First-principles data

Q: What does r2SCAN+rVV10 give for the lead hafnium tin oxide Pb$_{2}$HfSnO$_{6}$ in No. 146?
A: The bulk modulus is 49 GPa.

Q: What does Boltzmann equation in the hybrid HSE06 give for stannite Cu2HgGeS4 in I-42m?
A: The ratio of coherences' conductivity κ$_{C}$ to total lattice thermal conductivity at 300 K (Boltzmann equation, HSE06) is 5.87 %, the maximum-to-minimum directional phonon thermal conductivity ratio at 300 K from HSE06 is 1.6, the HSE06 lattice thermal conductivity along the least conductive direction at 300 K is 1.50 W/m·K, the mean fractional phonon linewidth ⟨Γ/ω⟩ at T = 300 K from HSE06 is 3.6 % and the HSE06-BTE ⟨κ$_{l}$⟩ at 300 K is 2.08 W/m·K.

Q: What does DFT-r2SCAN give for AlOF in P-6m2?
A: The net magnetic moment μ is 0.00 μB/atom.

Q: What does vdW-DF-cx give for Ta2CS2 in P-3m1?
A: The theoretical density is 9.32 g/cm^3, the formation energy with respect to competing phases is 89 meV/atom and the DOS at E$_{F}$ is 0.42 per eV per atom.

Task: estimate the DFT-r2SCAN result for the (11$\bar{2}$0) surface plane of Ni$_{10}$Ge$_{2}$SbO$_{16}$ in No. 166.
Answer: surface formation energy 1.09 J/m2

Q: What does DD-RSH-CAM with spin-orbit coupling give for the strontium silver phosphide SrAgP in No. 194?
A: The computed E$_{g}$ is 0.91 eV.

Q: What does DFT-r2SCAN give for the magnesium rhenium nickel hydride Mg$_{2}$ReNi$_{6}$H$_{9}$ in No. 162?
A: The net magnetic moment μ is 0.00 μB/atom.

Experiment gives MgWO4 (P2/c) a band gap of 4.06 eV (wolframite, direct, optical absorption).
Q: What does DFT-HSE06 give for monoclinic magnesium wolframate?
A: The computed E$_{g}$ is 4.87 eV.

Task: estimate the r2SCAN+U result for the potassium titanium oxide KTiO$_{2}$ in No. 122.
Answer: modulus of rigidity 28 GPa and modulus of elasticity in tension 73 GPa

Task: estimate the DFT-HSE06 result for Al4AsP3 in Amm2.
Answer: computed E$_{g}$ 2.00 eV

Task: estimate the r2SCAN+U result for the iron gallium rhodium oxide FeGaRh$_{2}$O$_{6}$ in No. 146.
Answer: net magnetic moment μ 0.00 μB/atom

In experiments on MnB (Pnma), the formation enthalpy is -75.3 kJ/mol (298 K).
Task: estimate the revTPSS result for CrB-type manganese monoboride.
Answer: E$_{form}$ -0.57 eV atom⁻¹

Q: What does DFT-r2SCAN give for the rhenium osmium aluminum germanide ReOs$_{2}$Al$_{3}$Ge$_{2}$ in No. 99?
A: The theoretical density is 11.80 g/cm^3, the E$_{coh}$ per atom is 5.63 eV atom⁻¹ and the DOS at E$_{F}$ is 0.018 per eV per atom.

Q: What does r2SCAN+rVV10 give for zincblende magnesium monosulfide?
A: The net magnetic moment μ is 0.00 μB/atom.

Q: What does DFT-r2SCAN give for LiAlW$_{4}$Si$_{7}$N$_{16}$ in No. 160?
A: The net magnetic moment μ is 0.00 μB/atom.

Task: estimate the AMSET without the carriers' screening of phonons (r2SCAN's bands fitted to HSE06's, with spin-orbit coupling) result for sulvanite-type copper vanadium telluride (temperature: 600, bands: hse06, carriers: holes, doping: 19).
Answer: Seebeck coefficient calculated with AMSET at 600 K and a hole concentration of 10¹⁹ cm⁻³ 361 μV K⁻¹, AMSET power factor S²σ at optimal hole doping at 600 K 33.1 μW/(cm K²), (S²σ)_max for hole doping along the highest-PF axis (AMSET, T = 600 K) 33.1 μW/(cm K²), AMSET p-type PF_best/PF_worst at 600 K and the optimal doping for the best axis 1.0 and ZT_max (p-type, T = 600 K, κ$_{ph}$ assumed) 1.14